Computed values

HfTi2Bi [P4/mmm] by r²SCAN -> mean atoms-in-molecules (AIM) charge on Hf 0.24 e, mean atoms-in-molecules (AIM) charge on Ti 0.52 e, mean atoms-in-molecules (AIM) charge on Bi -1.29 e
Li2PuCl6 [P42/mnm] by r2SCAN+U -> mean atoms-in-molecules (AIM) charge on Li 0.92 e, mean atoms-in-molecules (AIM) charge on Pu 2.32 e, mean atoms-in-molecules (AIM) charge on Cl -0.69 e
Ru2NbSi [P4/mmm] by r²SCAN -> mean atoms-in-molecules (AIM) charge on Ru -0.89 e, mean atoms-in-molecules (AIM) charge on Nb 1.07 e, mean atoms-in-molecules (AIM) charge on Si 0.71 e
Nb5Ru6Cu [Immm] by r²SCAN -> mean atoms-in-molecules (AIM) charge on Nb 1.21 e, mean atoms-in-molecules (AIM) charge on Ru -1.00 e, mean atoms-in-molecules (AIM) charge on Cu -0.05 e